LAK on r2SCAN geometries run on amorphous oxide with a metal composition of In:Ga:Zn = 10:1:1, O atom (bonded to 3 In and 1 Zn at 2.04 to 2.24 Å), pristine, quenched model 4 (remark: such values missed their lab check; a learned potential made the glass; the sign means little, as η is near 1) finished: C_Q (e²qQ/h) of ¹⁷O = -1.76 MHz
binary-encounter-Bethe (BEB) theory on Hartree-Fock orbitals with an ωB97M-V threshold run on gaseous TaCl4(NSi2H6), name: tetrachloro(disilylamido)tantalum (remark: not checked against measurements; Hartree-Fock's electronic state may differ from DFT's) finished: total electron-impact ionization cross section Q_ion(100 eV) = 24.0 Å², total electron-impact ionization cross section Q_ion(200 eV) = 18.6 Å², total electron-impact ionization cross section Q_ion(500 eV) = 10.7 Å², total electron-impact ionization cross section Q_ion(1000 eV) = 6.45 Å²
r2SCAN on r2SCAN+rVV10 geometries run on β-Si3N4(0001) surface with 6.0 NH2 and 6.0 NH groups per nm², C atom (in C2H7AlN; bonded to 3 H and C) of the adsorbed product of the step N-AlEt2* + NH3 → N-AlEt(NH2)* + C2H6 (earlier: AlEt3 monomer binds at N-H and loses Et as C2H6), coverage 0.67 × 10¹⁴ cm⁻² (remark: the product may have lower forms) finished: ground-state QTAIM charge of C = -0.04 e, net Bader charge of the core-ionized carbon atom, core-hole charge included = -1.08 e, screening electrons gained by the adsorbate with the core hole (Bader count, which overstates charge transfer) = 0.11
r²SCAN run on InGaZnO4 in the amorphous state, O atom (bonded to 1 In and 2 Ga; 2.66 Å from the defect) at an O vacancy holding one H (charge +1; as H on metal; the missing O was bonded to 3 In and 1 Ga; nearest metals Ga at 1.9 Å, In at 2.2 Å, In at 2.4 Å, In at 2.6 Å and Ga at 3.6 Å) (remark: not checked against measurements; a learned potential made the glass; without the cell's charged background, about 0.2 eV higher per unit of positive charge; with the core hole its sign may differ) finished: O 1s binding energy shift in the initial-state approximation, relative to the O mean in the pristine film = 0.39 eV, O 1s BE shift (initial state only, same atom, defective minus pristine) = 0.10 eV
r2SCAN + defect scattering theory run on Mo (molybdenum) (Im-3m, cubic), tellurium on a lattice site finished: dρ_0/dc (c → 0) = 6.73 μΩ cm per at.%
HSE06 run on o-hafnium dioxide (Pca21, orthorhombic), vanadium interstitial migration, path: the lowest for long-range travel along one line, charge +2 (remark: depends on the cell's size; the supercell may bias an open shell's anisotropy; not checked against measurements) finished: ∂E_m/∂ε_biax in the (001) plane, tensile strain positive = 49 meV/%, strain coefficient of the migration energy under uniaxial tension along [100] = 35 meV/%
r2SCAN+rVV10 run on Ru(0001), with a full layer of H in fcc hollows, surface Ru atom (bonded to 3 H and 9 Ru, and to N of the adsorbate; 0.3 Å above the adsorbate-free surface's top heavy atom) beside intact adsorbed NO, coverage 0.99 per nm² (remark: a bond of the surface opens) finished: shortest Ru–H bond = 1.58 Å, distance from Ru to its farthest bonded H neighbor = 1.80 Å, min. Ru-Ru bond distance = 2.67 Å, longest Ru–Ru bond = 2.87 Å, Ru–N bond length to the adsorbate = 2.09 Å
r2SCAN+rVV10 run on clean (0001) face of Al2O3 in the alpha phase, Cl atom (bonded to Hf, and to Al of the surface; Cl-Hf 2.56 Å, Cl-surface Al 2.29 Å) of intact adsorbed HfCl4, coverage 0.73 × 10¹⁴ cm⁻² (remark: at best metastable, as a reacted form is lower) finished: height h above the top non-H atom of the adsorbate-free slab = 2.6 Å
r2SCAN+rVV10 run on polar orthorhombic (Pca21) Hf0.5Zr0.5O2 with Y on 12.5% of the cation sites and compensating vacancies on 3.12% of the O sites, (001) film at -2% biaxial strain, one quasi-random Hf14Zr14Y4O62 cell finished: density ρ = 7.983 g cm⁻³, effective infrared-active mode frequency = 299 1/cm
PBE0-D3(BJ)//ωB97X-D3(BJ) run on the gas-phase dissociative electron attachment e⁻ + Si2H3 → SiHSiH⁻ + H, parent molecule: disilenyl radical (remark: not checked against measurements) finished: 0 K thermochemical threshold energy = 1.04 eV
rev-vdW-DF2 run on pseudomorphic Pt on Al(100) (remark: the same calculation in r2SCAN+rVV10 missed its lab check on wetting; the program warned about an electronic state) finished: average energy per atom to desorb the whole first monolayer as free atoms = 6.98 eV
PBEsol run on LiTaO3 (R3c), LiNbO3-type structure, in hydrostatic tension finished: hydrostatic tensile stress at a mean linear strain of 0.8% = 2.89 GPa, hydrostatic tensile stress at a mean linear strain of 2% = 6.35 GPa, hydrostatic tensile stress at a mean linear strain of 4% = 9.32 GPa, hydrostatic tensile stress at a mean linear strain of 5% = 9.55 GPa, hydrostatic tensile stress at a mean linear strain of 6% = 9.37 GPa, hydrostatic tensile stress at a mean linear strain of 7% = 9.04 GPa
r2SCAN on HSE06 geometries run on diamond cubic elemental silicon, interstitial technetium, charge -1, spin 1, about Td symmetry, nucleus: Si with 4 Si at 2.36 Å, 6.08 Å from the atom with the most spin, mean of 24 alike (remark: sensitive to the k-mesh) finished: spin-up minus spin-down electron count in the atom's Voronoi cell = 0.005 electrons
HSE06 run on GaAl7N8 (Cm, monoclinic), substitutional sodium impurity at the gallium site, chemically ordered alloy finished: zero-phonon line for electron capture in charge state -1 = 3.39 eV, lattice relaxation energy for electron capture by the -1 charge state = 0.74 eV, mean phonon energy of the q → q − 1 electron-capture transition with q = -1 = 76 meV, HR factor S, lower limit (e⁻ capture, charge state -1) = 9.7, classical NMP barrier (e⁻ capture, initial charge state -1) = 2.38 eV, luminescence band maximum for radiative capture of an electron by the defect with charge -1 = 2.65 eV
G0W0@r2SCAN + r2SCAN relaxation energies run on 4H-carborundum (P63mc, hexagonal), interstitial cobalt (remark: a lower state may be missing; less sure for a partly filled d or f shell; a charge may not be stable; an unsure finite-size correction; the host's gap may be too narrow; not converged with the cell's size; not checked against measurements) finished: (3+/2+) triple donor level above the valence band = 0.06 eV
HSE06 run on substitutional Cl at the O site in a-InGaZnO with In:Ga:Zn = 2:1:1, host O site (original neighbors: Ga 1.84 Å, Zn 1.86 Å, In 2.14 Å), Fermi level: CBM, references: 1/2 Cl2, 1/2 O2 (remark: a learned potential made the glass; not checked against measurements; one site in one model) finished: energy required to form the defect in charge state -1 = 2.63 eV